Calculations on TaReS2Se2 (P-6m2) with PBE+D3(BJ) yield a volume of 19.3 Å³ per atom.

Calculations on Ga2CS (P3m1) (+2.4% biaxial strain parallel to (10-10)) with PBEsol (remark: without LO-TO splitting) yield a highest zone-center phonon frequency of 616 cm⁻¹.

With PBEsol, we obtain for MgCdSSe (R3m) (-2.4% [0001] uniaxial strain) a mean transverse strain of 0.737 %.

With PBEsol, we obtain for TiNbRu2 (P4/mmm) (+1% biaxial strain parallel to (001)) a lattice constant a of 4.418 Å, a lattice constant c of 3.060 Å, a density of 9.533 g/cm³, a mean distance to the nearest neighbour of 2.687 Å, a shortest distance from Ti to its first shell of neighbours of 2.687 Å and a longest distance from Ti to its first shell of neighbours of 2.687 Å.

With PET-MAD-S 1.6 (machine-learned potential), we obtain for B2NP (R3m) a bulk modulus of 227 GPa.

Calculations on Ba2SrTi3O9 (P3m1) with PBE yield a lattice constant a of 5.693 Å, a lattice constant c of 7.013 Å, a density of 5.483 g/cm³, a mean distance to the nearest neighbour of 2.056 Å, a shortest distance from Ti to its first shell of neighbours of 1.875 Å and a longest distance from Ti to its first shell of neighbours of 1.888 Å.

Calculations on In3P2As (Cm) with LAK yield a calculated band gap of 1.22 eV.

With PBEsol, we obtain for HfVO4 (Pmn2_1) a formation energy of -2.85 eV per atom.

Calculations on CdZnMn4O8 (F222) with LDA+U yield a mean electron effective mass of 1.02 electron masses.

With PBEsol, we obtain for LaIn3 (Pm-3m) a volume of 26.0 Å³ per atom.

Calculations on RbLiS2 (P3m1) with PET-OMat-S (machine-learned potential) yield a formation energy of -0.73 eV per atom.

Calculations on SnO (Cmc2_1) (at a pressure of 0.5 GPa) with LDA yield a hole mass (harmonic mean over directions) of 0.905 m_e.

Calculations on CdTe (I-4m2) (in the unit cell of MnTe) with PBEsol yield a shear modulus (Hill average) of 6.87 GPa, a Young's modulus (Hill average) of 20.07 GPa, an elastic constant C11 of 100.2 GPa, an elastic constant C12 of 79.18 GPa, an elastic constant C13 of 84.39 GPa and an elastic constant C33 of 85.19 GPa. When unstrained CdTe (F-43m) is measured, the shear modulus is 14.2 GPa. When unstrained CdTe (phase not stated) is measured, the Young's modulus is 35.9 GPa (polycrystal, 77 K, hot-pressed Irtran).

Calculations on 2H-Ag with PBE yield an elastic constant C13 of 62.11 GPa, an elastic constant C33 of 151.6 GPa, an elastic constant C44 of 25.00 GPa, a Poisson's ratio (Hill average) of 0.359, a longitudinal speed of sound in a polycrystal of 3.559 km/s and a transverse speed of sound in a polycrystal of 1.668 km/s. When Ag (Fm-3m) is measured, the longitudinal speed of sound is 3.65 km/s (isotropic) and the transverse speed of sound is 1.6 km/s (isotropic). When Ag (fcc, Fm-3m) is measured, the Poisson's ratio is 0.37.

Calculations on WZrS4 (P-6m2) (+3% biaxial strain in (0001), no Poisson relaxation) with PBE+D3(BJ) yield a mean distance to the nearest neighbour of 2.513 Å, a shortest distance from Zr to its first shell of neighbours of 2.549 Å and a longest distance from Zr to its first shell of neighbours of 2.549 Å.

With vdW-DF, we obtain for BaCuP (P6_3/mmc) (+1% strain along [0001], no Poisson relaxation) a density of states within about 0.2 eV of the Fermi level of 0.077 states/eV per atom, an energy relative to the unstrained cell of 0.805 meV/atom and a uniaxial stress, positive in tension of 0.848 GPa.

With r2SCAN+D3(BJ), we obtain for Hg6S3SeTe2 (P3m1) a calculated band gap of 0.00 eV.

Calculations on a nanosheet of InGaS2 (in the unit cell of InGaSe2) with WC yield a calculated smallest direct gap of 1.333 eV.

Calculations on BaSrHf2O6 (P4/mmm) with PBEsol yield a mean electron effective mass of 0.45 electron masses.

Calculations on In3AlGaAs5 (Cm) (-0.5% [010] uniaxial strain) with PET-MAD-S 1.6 (machine-learned potential) yield an energy relative to the unstrained cell of 0.163 meV/atom and a uniaxial stress, positive in tension of -0.404 GPa.

Calculations on NbMoSe3Te (P3m1) (-0.8% biaxial strain in the (0001) plane) with r2SCAN yield a density of states within about 0.2 eV of the Fermi level of 0.664 states/eV per atom.

With LDA, we obtain for InGa5P3As3 (Cm) a mean electron effective mass of 0.07 electron masses.

With PBE+D3(BJ), we obtain for WMoS2Se2 (P3m1) (+1.5% biaxial strain parallel to (0001)) a volume of 18.9 Å³ per atom.

Calculations on WVS2Se2 (P3m1) (in the unit cell of WMoS2Se2) with PBE+D3(BJ) yield a mean distance to the nearest neighbour of 2.421 Å and a mean distance from the V site to its 6 nearest neighbours of 2.415 Å.